Simulation summary

* LaGaO2S in P4mm: r2SCAN + SOC energy separation of the spin-split valence bands 0.00 meV, conduction-band spin splitting 0.00 meV